Calculated properties

Task: estimate the r2SCAN result for a Ga atom (bonded to 4 O; 3.52 Å from the defect) at interstitial H (charge -1; as H on metal; nearest metals In at 1.8 Å, In at 2.8 Å, Zn at 3.1 Å, Ga at 3.1 Å and Zn at 3.3 Å) in a-InGaZnO$_4$ obtained at a quenching rate of 270 K ps⁻¹ (remark: such values missed their lab check; a learned potential made the glass; usually not the lowest form at this charge; the sign means little, as η is near 1).
Answer: quadrupole coupling C_Q of ⁷¹Ga 15.6 MHz and field-gradient asymmetry η 0.97